First-principles data

Calculations on the Co_Si defect in 4H-CSi (4H polytype, charge -1, spin 2, on the hexagonal site of Si, about Cs symmetry, nucleus: Si with 4 C at 1.85 to 1.90 Å, 3.07 Å from the atom with the most spin, mean of 3 alike) with PBEsol on HSE06 geometries (remark: the ground state is unsure; not a gapped ground state in this method) yield a Voronoi spin population of the atom of 0.029 electrons.
With PBEsol on HSE06 geometries, we obtain for the P_Si–H_i pair in α-quartz O2Si in P3221, trigonal (charge +1, spin 1/2, about C1 symmetry, nucleus: P with 3 O at 1.51 to 1.55 Å, part of the defect and with the most spin) (remark: this charge is never the stable one) a Voronoi spin population of the atom of 0.567 electrons.
Calculations on Au on Si's site next to interstitial F in diamond cubic Si in Fd-3m (charge -1, spin 1/2, about Cs symmetry, nucleus: Si with 3 Si at 2.31 to 2.33 Å and 1 Au at 2.34 Å, 4.03 Å from the atom with the most spin, mean of 2 alike) with HSE06 hybrid DFT (remark: sensitive to the k-mesh) yield a Voronoi spin population of the atom of 0.063 electrons, an atomic s spin population ρ_s (PAW sphere) of 0.001 electrons, a site-projected net spin of p character (PAW sphere) of 0.018 electrons and an atomic d spin population ρ_d (PAW sphere) of 0.004 electrons.
Calculations on the C_O–Vac_O pair in HfO2 in Pca21, orthorhombic (charge -1, spin 1/2, on the O site with 3 Hf at a mean 2.10 Å and the O site with 4 Hf at a mean 2.18 Å, about C1 symmetry, nucleus: Hf with 6 O at 2.09 to 2.29 Å and 1 C at 2.13 Å, 6.33 Å from the atom with the most spin) with r2SCAN on HSE06 geometries (remark: this charge is never the stable one; the electron may be partly the host's own) yield a Voronoi spin population of the atom of 0.021 electrons.
With r2SCAN on HSE06 geometries, we obtain for the Al_Ti–Vac_O pair in rutile (O2Ti) (charge 0, spin 1/2, about C1 symmetry, nucleus: Ti with 6 O at 1.86 to 2.04 Å, 2.8 Å from the atom with the most spin) a Voronoi spin population of the atom of 0.187 electrons.
Calculations on the Vac_Si defect in hafnon (HfO4Si) (charge -3, spin 1/2, about Cs symmetry, nucleus: Hf with 8 O at 1.91 to 2.35 Å, 4.5 Å from the atom with the most spin) with r2SCAN on HSE06 geometries (remark: this charge is never the stable one) yield a Voronoi spin population of the atom of 0.002 electrons.
With r2SCAN on HSE06 geometries, we obtain for the Vac_Y defect in C-type O3Y2 (charge +2, spin 3/2, on the Y site with 6 O at a mean 2.28 Å, about C2 symmetry, nucleus: Y with 6 O at 2.23 to 2.32 Å, 2.28 Å from the atom with the most spin, mean of 2 alike) (remark: the state is in doubt; the ground state is unsure) a Voronoi spin population of the atom of -0.005 electrons.
Calculations on the Vac_N defect in N2OSi2 in Cmc21, orthorhombic (charge -2, spin 1/2, about C1 symmetry, nucleus: Si with 1 O at 1.72 Å, 2 N at 1.88 to 1.98 Å and 2 Si at 2.36 to 2.37 Å, with the most spin) with PBEsol on HSE06 geometries yield a Voronoi spin population of the atom of 0.262 electrons.
Calculations on the Sb_Hf defect in HfO4Zr in Pc, monoclinic (polar orthorhombic phase, Hf and Zr in alternate (001) planes, charge -2, spin 1/2, about C1 symmetry, nucleus: Hf with 7 O at 2.01 to 2.22 Å, 3.44 Å from the atom with the most spin) with r2SCAN on HSE06 geometries (remark: this charge is never the stable one; a lower, rearranged state exists) yield a Voronoi spin population of the atom of 0.015 electrons.
Calculations on the F_i defect in zinc-blende GeSi (an ordered alloy, charge 0, spin 1/2, about Cs symmetry, nucleus: Si with 4 Ge at 2.40 to 2.41 Å, 5.99 Å from the atom with the most spin, mean of 6 alike) with r2SCAN on HSE06 geometries (remark: this charge is never the stable one) yield a Voronoi spin population of the atom of 0.009 electrons.
With HSE06 hybrid DFT, we obtain for the C_Si defect in β-N4Si3 in P63/m, hexagonal (charge -3, spin 1/2, about C1 symmetry, nucleus: Si with 4 N at 1.71 to 1.74 Å, 2.53 Å from the atom with the most spin) (remark: this charge is never the stable one) a Voronoi spin population of the atom of 0.022 electrons, an atomic s spin population ρ_s (PAW sphere) of 0.006 electrons, a site-projected net spin of p character (PAW sphere) of 0.009 electrons and an atomic d spin population ρ_d (PAW sphere) of 0.003 electrons.
Calculations on the C_Al–O_i pair in alpha-Al2O3 (charge +2, spin 1/2, about C1 symmetry, nucleus: O with 1 O at 1.40 Å and 1 C at 1.41 Å, part of the defect, 2.08 Å from the atom with the most spin) with r2SCAN on HSE06 geometries yield a Voronoi spin population of the atom of 0.102 electrons.
With PBEsol on HSE06 geometries, we obtain for Tc on Ga's site in InGaZnO4 in P2/m (Ga and Zn ordered in rows, charge +2, spin 1, about Cs symmetry, nucleus: In with 6 O at 2.13 to 2.26 Å, 3.67 Å from the atom with the most spin, mean of 2 alike) a Voronoi spin population of the atom of 0.006 electrons.
With PBEsol on HSE06 geometries, we obtain for the Ti_i defect in wurtzite GaN (charge +2, spin 1, about C3v symmetry, nucleus: Ga with 4 N at 1.90 to 2.03 Å and 1 Ti at 2.65 Å, 2.65 Å from the atom with the most spin, mean of 3 alike) a Voronoi spin population of the atom of 0.018 electrons.
With HSE06 hybrid DFT, we obtain for the Se_O defect in wurtzite OZn in P63mc, hexagonal (charge +1, spin 1/2, about C1 symmetry, nucleus: Se with 4 Zn at 2.38 to 2.49 Å, part of the defect and with the most spin) a Voronoi spin population of the atom of 0.532 electrons, an atomic s spin population ρ_s (PAW sphere) of 0.005 electrons and a site-projected net spin of p character (PAW sphere) of 0.369 electrons.
With PBEsol on HSE06 geometries, we obtain for Al on Sn's site in rutile SnO2 in P42/mnm (charge 0, spin 1/2, about C2v symmetry, nucleus: Sn with 6 O at 2.07 to 2.10 Å, 3.67 Å from the atom with the most spin, mean of 2 alike) a Voronoi spin population of the atom of -0.002 electrons.